Calculated properties

## Ag₃PO₄ in P1̄, no. 2, As-for-P substitution, 1 in 4
B3LYP results
computed widest gap near the Fermi level: 2.036 eV
computed gap between filled and empty levels: 2.036 eV